Calculated properties

a-InGaZnO₄ obtained at a quenching rate of 270 K ps⁻¹, metal atom (of those within 4 Å) whose 1s level changes most at an O vacancy (charge +2) / LAK ΔSCF on r2SCAN geometries (remark: not checked against measurements; a learned potential made the glass; most sites include a lasting rearrangement of the glass) / Ga 2p XPS BE shift variability between sites where the probed atom is Ga (1 SD, n = 8) 0.32 eV / Zn 2p XPS BE shift variability between sites where the probed atom is Zn (1 SD, n = 11) 0.36 eV
gas-phase dissociative electron attachment e⁻ + Zr(NH2)(NMe2) → Zr(NH2) + NMe2⁻ / PBE0-D3(BJ)//ωB97X-D3(BJ) (remark: not checked against measurements; a ground state's spin is unsure) / thermochemical threshold Eth(0 K) 3.43 eV
a-InGaZnO (In:Ga:Zn = 2:1:1), O atom (bonded to 2 In and 1 Ga at 1.87 to 2.25 Å), defect-free, quenched sample 4 / r²SCAN (remark: such values missed their lab check; a learned potential made the glass) / ¹⁷O quadrupolar coupling constant C_Q 4.60 MHz / EFG asymmetry parameter η 0.43
near-interface O dangling bond bonded to three Hf for a-HfO₂ on 1L-WS₂, 1.9 Å into the amorphous HfO2 from interface 1 / r2SCAN+rVV10 (remark: one site in one model; shallow levels aren't counted) / charge state stable throughout the bandgap of single-layer WS₂ -1 e
RuCl₄(a) + AlH₂(a) → AlH₂Cl(a) + RuCl₃(a) on a Ru(0001) surface / r2SCAN+rVV10//rev-vdW-DF2 (remark: the same calculation in rev-vdW-DF2 missed its lab check; further bonds break past the saddle) / ΔE‡ from the separately adsorbed reactants 0.45 eV
baddeleyite-type HfO₂, C–H complex (C_O–Hᵢ), on the O site with 3 Hf neighbours at a mean 2.08 Å, net spin 0 μB at charge +1 and 1 μB at charge 0 / HISS (remark: it has rearranged away from the named sites; a lower electronic state was found; one charge is never the lowest (negative U); from an extrapolated curve; such values missed their lab check) / E(q = 0, Req of q = +1) − E(q = 0, Req of q = 0) 3.80 eV
Mo(901) surface (Im-3m), unreconstructed, vicinal to (100) / LDA on rescaled PBEsol geometries (remark: not checked against measurements) / vacuum work function 4.19 eV [experiment: Mo (Im-3m): work function 4.6 eV (approximate value)]
NiSi (Pmmn), axes a < b < c / RPBE + Boltzmann transport with electron-phonon scattering (remark: the same calculation in r2SCAN missed its lab check on Hall coefficients for a constant mean free path) / ordinary Hall effect (OHE) coefficient in a weak a-axis magnetic field at 295 K (negative for electrons) 1.05 ×10⁻¹⁰ m³/C / ordinary low-field Hall coefficient RH for B ∥ b at 295 K (negative for electrons) -1.65 ×10⁻¹⁰ m³/C / low-field ordinary Hall coeff. (295 K, B ∥ c, n-type negative) 1.21 ×10⁻¹⁰ m³/C / orientationally averaged weak-field ordinary Hall coefficient at 295 K 0.201 ×10⁻¹⁰ m³/C / phonon-limited Hall mobility at 295 K from direction-averaged transport coefficients 1.9 cm²/Vs
β-Si3N4 (P63/m), Y on Si's site, charge -1, no free-carrier scattering, 1e20 defects/cm³, 300 K, relaxation-time approximation / r2SCAN + T-matrix and Boltzmann transport (remark: this method missed its lab check on dopants that give free carriers; the defect's scattering is probably a little low; this method makes the pure crystal's conductivity far too high) / frequency at which the cumulative κL reaches 50% of its total 4.0 THz / phonon mean free path Λ corresponding to a normalized cumulative thermal conductivity of 50% 53 nm
Cu(acac)2 adsorbed on Al-terminated θ-CuAl2(001) precovered with 1.1 acac per nm², 1.83 nm² cell, acac: acetylacetonate / optB88-vdW//rev-vdW-DF2 (remark: the same calculation in rev-vdW-DF2 missed its lab check on clean surfaces; it may split as it lands) / adsorption energy E_ads (negative = bound) -5.24 eV
neutral Zn atom interacting with a neutral I atom in vacuum, lowest electronic state found, head-on collision, by centre-of-mass energy / scalar-relativistic PBE0 (remark: not checked against measurements) / r_min(E = 1000 eV) 0.644 Å / r_min(E = 3000 eV) 0.4603 Å
the reaction NbI5* + SiCl3* → NbI4* + SiCl3I* on Si-terminated NbSi2(10-12) / harmonic transition-state theory on RPBE//rev-vdW-DF2 (remark: the surface itself rearranges; further bonds break past the saddle) / log10 of the site-normalized backward rate constant in s⁻¹ at unit coverages, 300 °C 3.2
proton bound to O at the 180° domain wall on (11-20) in R3c LiTaO3, the Y wall, charge +1, defect at (0.625, 0.875, 0.25) of the non-polar parent's rhombohedral cell, one defect per 81 Å² of wall / HSE06 on r2SCAN+rVV10 geometries (remark: not checked against measurements; the defect changes its form as the wall passes; uncorrected for its images' field, which can attract the wall) / domain-wall binding energy of the defect (positive = bound) 0.107 eV / energy difference between the two domains (absolute value) 0.017 eV
4H-SiC, Be replacing C, on the quasi-cubic site of C, net spin 0 μB at charge +4 and 1 μB at charge +3 / HSE (remark: it has rearranged away from the named sites; an unsure charge correction) / (4+/3+) level relative to the valence band maximum 0.74 eV / (4+/3+) level's depth below the conduction band minimum 2.40 eV
AuAl (P21/m), jump of one host Al atom into a neighboring Al vacancy, 3.43 Å jump with fractional vector 0, -1, 0, from the 2e Al site whose nearest neighbor is Au at 2.59 Å to an equivalent one, cell with β = 92° / LAK + a wind-force scattering model (remark: the same calculation in r2SCAN missed its lab check) / electron-wind parameter K = ρZ_wind for I ∥ jump vector, counted negative when the wind drives the atom along the electron flow -80 micro-ohm cm
SiO₂/4H-SiC(11-20) interface with one nearby C atom replaced by Si, 6.8 Å into the 4H-SiC from interface 2, at a site bonded to 4 Si, Fermi level at the VBM of 4H-SiC, against Si and graphite / HSE (remark: one site in one model; not checked against measurements) / formation energy of the defect with charge q = +2 4.03 eV / formation energy of the defect with charge q = +1 3.85 eV / formation energy of the defect with charge q = 0 4.11 eV